DFT results

a-InGaZnO₄ cooled at a rate of 3 × 10¹² K/s, O atom (neighbours Ga at 1.87 Å (which has 4 O), In at 2.17 Å (5 O), In at 2.20 Å (5 O), Zn at 2.36 Å (4 O)), melt-quench model no. 3, without defects, 1 eV smearing, energy calibration from the experimental ZnO peak position | r²SCAN with a full core hole (remark: such values missed their lab check; a learned potential made the glass) | O K-edge absorption onset at a cross section of 0.25 Mb 531.99 eV | absorption-weighted mean photon energy ⟨E⟩ at the O K edge from 528 to 548 eV 538.37 eV | O K-edge XAS peak position (1st of 3 peaks) 533.9 eV | photon energy of O K-edge absorption peak 2 of 3 538.6 eV | photon energy at the 3rd of 3 O K-edge absorption maxima 544.9 eV